{"formula": "CsYSe2", "sg": "R-3m", "case": "on the lattice of CsLaSe2", "xc": "HSE03", "calculated lowest direct bandgap [eV]": 3.191}
{"formula": "CuNa₂RbS₂", "sg": "I4/mmm", "xc": "MACE-MPA-0 (machine-learned potential)", "E_form [eV atom⁻¹]": -0.91}
{"formula": "Sc3HfZr2P6", "sg": "C2/m", "xc": "HSE06", "DOS near EF (about ±0.4 eV) [states/eV per atom]": 0.302}
{"formula": "SnLi₂K₂Se₄", "sg": "C2/m", "xc": "PBEsol", "E_form [eV atom⁻¹]": -0.97}
{"formula": "Hf₃TeSe₈", "sg": "R3̄m", "xc": "r2SCAN+rVV10", "remark": "without LO-TO splitting", "highest phonon wavenumber at q = 0 (without LO–TO splitting) [cm^-1]": 228}
{"formula": "IrPSe", "sg": "Pmn2₁", "xc": "r2SCAN", "hole eff. mass (directional harmonic avg.) [m_0]": 0.343}
{"formula": "Y4C2SbP", "sg": "P-6m2", "xc": "r2SCAN-L", "DOS near EF (about ±0.2 eV) [states/eV per atom]": 0.332}
{"formula": "Cu₂AgAu", "sg": "I4/mmm", "xc": "rev-vdW-DF2", "atomic volume [Å^3/atom]": 14.6}
{"formula": "Sc₂MgGeO₆", "sg": "P3̄m1", "xc": "GAM", "remark": "without LO-TO splitting", "highest phonon wavenumber at q = 0 (without LO–TO splitting) [cm^-1]": 737}
{"formula": "ScRbTe₂", "sg": "R3̄m", "xc": "PBEsol", "remark": "doubtful", "total (electronic + ionic) dielectric constant": 16.3}
{"formula": "Sr4GeTeI2", "sg": "P2/m", "xc": "PET-OMat-S (machine-learned potential)", "E_form [eV atom⁻¹]": -1.34}
{"formula": "ZnIrMo₂", "sg": "P4/mmm", "xc": "WC", "DOS near EF (about ±0.2 eV) [states/eV per atom]": 0.883, "⟨vF⟩ [10⁵ m/s]": 3.744}
{"formula": "Al₃RhMg₂", "sg": "P6₃/mmc", "xc": "PBEsol", "atomic volume [Å^3/atom]": 16.6}
{"formula": "PtTe₅", "sg": "P2/m", "xc": "PBEsol", "atomic volume [Å^3/atom]": 28.2}
{"formula": "PtS (platinum(II) sulfide)", "sg": "R3m", "xc": "HISS", "DOS near EF (about ±0.2 eV) [states/eV per atom]": 0.247}
{"formula": "Sn₄N", "sg": "Cmmm", "xc": "MACE-MPA-0 (machine-learned potential)", "lowest zone-center optical phonon frequency (negative if imaginary) [cm^-1]": -218.8}
{"formula": "Au₂GeS₃", "sg": "Cc", "xc": "PBEsol", "remark": "without LO-TO splitting", "highest phonon wavenumber at q = 0 (without LO–TO splitting) [cm^-1]": 392}
{"formula": "Ge3Si2C", "sg": "I-4m2", "case": "at 5 GPa", "xc": "BEEF-vdW", "DOS near EF (about ±0.2 eV) [states/eV per atom]": 0.030}
{"formula": "AlAgGeS₄", "sg": "I4̄", "xc": "MACE-MPA-0 (machine-learned potential)", "E_form [eV atom⁻¹]": -0.57}
{"formula": "InAg₂BS₄", "sg": "I4̄", "case": "+1% (001) biaxial strain", "xc": "r2SCAN", "calculated lowest direct bandgap [eV]": 1.721}
{"formula": "ordered CdS₀.₇₅Te₀.₂₅", "sg": "Cm", "xc": "r2SCAN", "lowest zone-center optical phonon frequency (negative if imaginary) [cm^-1]": 31.01}
{"formula": "Cu₂B₂S₃Se", "sg": "C2", "case": "+1% (001) biaxial strain", "xc": "r2SCAN", "cell length a [Å]": 10.54, "lattice parameter b [Å]": 5.064, "c [Å]": 5.085, "crystal density [g cm⁻³]": 4.510, "average nearest-neighbor distance ⟨dNN⟩ [Å]": 2.050, "distance from copper to the closest atom in its first coordination shell [Å]": 2.257}
{"formula": "Rb₂LiN", "sg": "P4̄m2", "xc": "LDA", "DOS near EF (about ±0.4 eV) [states/eV per atom]": 0.600}
{"formula": "V₃S₄Se₂", "sg": "P3m1", "case": "using the Sn₃S₄Se₂ cell parameters", "xc": "rVV10", "DOS near EF (about ±0.2 eV) [states/eV per atom]": 1.316, "spin polarisation of the electronic states near the Fermi level [%]": 88.74, "highest spin moment of any atom [μB]": 1.407}